DFT results

The etch step (*N)2SiF2 + HBr(g) → (*N)SiBrF2 + *NH (HBr breaking the Si-N back bond; once the site has reacted with 1 HF; the site also has a dative bond to *NH2) on (0001) surface of β-Si$_3$N$_4$ with 6.0 NH$_2$ nm⁻² and 6.0 NH nm⁻² (surface area of 1.50 nm² per cell) was studied in rev-vdW-DF2//r²SCAN+rVV10 (remark: not checked against measurements; a proton is already shared or passed in the adsorbed state), where its reactant adsorption energy before reaction (negative means binding) equals -1.23 eV.
The reaction N-AlMe(OiPr)* + N2H4 → N-Al(OiPr)(NHNH2)* + CH4 (co-reactant's ligand exchange; following N-H* + AlMe2(OiPr) → N-AlMe(OiPr)* + CH4; the grafted Al is bonded to one N and one NH2 of the surface) on AlN(10-10), outermost Al atoms each bonded to one NH$_2$, outermost N atoms each bonded to one H (A = 0.93 nm² per surface cell) was studied in RPBE//r²SCAN+rVV10 (remark: not checked against measurements), where its reactant adsorption energy (negative if bound) equals 0.04 eV, its energy change on going from the separated reactants to the separated products equals -0.91 eV, its reaction energy at the most stable site found, from separated reactants to separated products equals -0.95 eV, its energy of reaction from isolated reactants to adsorbed products, before any product desorbs equals -0.74 eV and its desorption energy of the gas-phase product equals -0.17 eV.
The reaction Ga(CH3)3(g) + H* → Ga(CH3)2* + CH4(g) (exchange with a surface group; the two bonds swap partners) at a surface Ge atom on hydrogen-covered germanium (111) surface (A = 1.25 nm² per surface cell) was studied in rev-vdW-DF2//r²SCAN+rVV10 (remark: not checked against measurements), where its reactant adsorption energy (negative if bound) equals -0.38 eV, its energy change on going from the separated reactants to the separated products equals -1.13 eV, its energy of reaction from isolated reactants to adsorbed products, before any product desorbs equals -1.25 eV and its desorption energy of the gas-phase product equals 0.12 eV.
Within rev-vdW-DF2//r²SCAN+rVV10, the reaction O-H* + Al(OiPr)3 → O-Al(OiPr)2* + iPrOH (first ligand exchange) on α-cristobalite SiO2(101) with 4.9 single silanols per nm² (1.63 nm² cell) (remark: not checked against measurements) is found to have an E$_{ads}$ before reaction (negative = bound) of -2.01 eV, a final-state energy with the by-product desorbed, referenced to the isolated reactants of -1.55 eV, a reaction energy from separated reactants to separated products at the most favorable site found of -1.72 eV, an E(adsorbed products before desorption) − E(separated reactants) of -2.50 eV and an E$_{des}$ of the gas-phase product of 0.95 eV.
Within RPBE//r²SCAN+rVV10, the etch step Br2(g) → Br (held as an anion, near the surface but with no covalent bond to it) + Br (on the site's own Si and its neighbour Si), with the surface's Si-Si (the named bond) parted (the first reaction of Br2 near the Si-Si chain bond of (*Si)(*SiH)SiBr2; once the site has reacted with 1 HBr) on Si(110):H (1 H per top Si) (simulation cell of 1.25 nm²) (remark: not checked against measurements) is found to have an E$_{ads}$ of the reactant (negative if bound) of 0.05 eV and a ΔE$_{rxn}$ from isolated reactants to product of 0.80 eV.
Within ωB97M-V//r²SCAN+rVV10, the ligand transfer Cl* + Hacac → acac* + HCl, which hands acac to a top Zn atom (originally bonded to 4 Cl) on δ-ZnCl2(100) (1.82 nm² cell) (remark: not checked against measurements) is found to have a reactant adsorption energy before reaction (negative means binding) of -0.81 eV, an energy of reaction from the isolated reactants to the adsorbed products, without desorption of 0.38 eV and a reaction energy from the separated reactants to the separated products, in the surface's lowest form found of 0.23 eV.
The etch step XeF2(g) → F (on 1 Ga) + XeF (near the surface, with no covalent bond to it) (XeF2 breaking its Xe-F bond) on clean (110) surface of GaP (surface area of 1.25 nm² per cell) was studied in HSE06-D3(BJ)//r²SCAN+rVV10 (remark: not checked against measurements), where its reactant adsorption energy before reaction (negative means binding) equals -0.60 eV and its reaction energy referenced to the separated reactants equals -1.24 eV.
The ligand transfer F* + HI → I* + HF, which hands I to the added Zr atom (originally bonded to 6 F) on β-ZrF$_4$(100) bearing one additional ZrF$_4$ unit (surface area of 1.54 nm² per cell) was studied in r²SCAN+rVV10 (remark: not checked against measurements), where its reactant adsorption energy before reaction (negative means binding) equals -0.35 eV, its energy change of reaction, separated reactants to products after desorption equals 0.40 eV, its energy of reaction from the isolated reactants to the adsorbed products, without desorption equals -0.20 eV and its desorption energy of the volatile product equals 0.60 eV.
Within rev-vdW-DF2//r²SCAN+rVV10, the reaction AsH2C(CH3)3(g) → AsH2* + C(CH3)3* (dissociative adsorption; AsH2 goes to the As atom and C(CH3)3 to the Al atom) at two bonded surface atoms (bare Al and bare As) on clean (110)-oriented AlAs surface (A = 1.36 nm² per surface cell) (remark: not checked against measurements) is found to have a reactant adsorption energy (negative if bound) of -1.00 eV and an energy of reaction, from isolated reactants to product of -0.81 eV.
The reaction O-H* + Ga(tBu)3 → O-Ga(tBu)2* + isobutane (first ligand exchange) on hydroxylated beta-Ga$_2$O$_3$ (010) surface with 5.8 terminal and 5.8 bridging OH groups per square nanometre (A = 1.37 nm² per surface cell) was studied in RPBE//r²SCAN+rVV10 (remark: not checked against measurements), where its reactant adsorption energy (negative if bound) equals 0.93 eV, its energy change on going from the separated reactants to the separated products equals -0.93 eV, its reaction energy at the most stable site found, from separated reactants to separated products equals -1.30 eV, its energy of reaction from isolated reactants to adsorbed products, before any product desorbs equals -0.59 eV and its desorption energy of the gas-phase product equals -0.34 eV.
Within RPBE//r²SCAN+rVV10, the reaction O-SnMe3* + H2O → O-SnMe2(OH)* + CH4 (co-reactant's ligand exchange; following O-H* + SnMe4 → O-SnMe3* + CH4; the grafted Sn is bonded to one O of the surface) on hexagonal wurtzite ZnO(0001) surface hydroxylated with 5.6 bridge-bonded OH per nm² (A = 1.08 nm² per surface cell) (remark: not checked against measurements; the polar slab has an unscreened field) is found to have a reactant adsorption energy (negative if bound) of -0.77 eV, an energy change on going from the separated reactants to the separated products of -1.25 eV, a reaction energy at the most stable site found, from separated reactants to separated products of -1.28 eV, an energy of reaction from isolated reactants to adsorbed products, before any product desorbs of -1.15 eV and a desorption energy of the gas-phase product of -0.09 eV.
The reaction O-H* + Sn(OMe)4 → O-Sn(OMe)3* + MeOH (first ligand exchange) on hydroxylated bixbyite In$_2$O$_3$(111), OH_br density = 3.4 nm⁻² (br = bridging) (A = 1.78 nm² per surface cell) was studied in HSE06-D3(BJ)//r²SCAN+rVV10 (remark: not checked against measurements), where its reactant adsorption energy (negative if bound) equals -3.44 eV, its energy change on going from the separated reactants to the separated products equals -1.80 eV, its reaction energy at the most stable site found, from separated reactants to separated products equals -2.03 eV, its energy of reaction from isolated reactants to adsorbed products, before any product desorbs equals -2.41 eV and its desorption energy of the gas-phase product equals 0.62 eV.